Simulation summary

adsorbate-free Ir(111), surface Ir atom (bonded to 9 Ir, and to Zn of the adsorbate; level with the adsorbate-free surface's top heavy atom; one of 3 alike) beside reacted ZnMe2 (split into CH3Zn (on Ir) and CH3 (on Ir)), adsorption density 0.98 nm⁻² | r2SCAN on r2SCAN+rVV10 geometries (remark: other products may be lower) | Bader charge of Ir (ground state) -0.15 e | Bader charge of Ir (with the core hole, counting its charge) -0.30 e